First-principles data

With HSE06, we obtain for Sr2Bi2ZnTi3O12 in Cmm2 a theoretical band gap of 3.89 eV.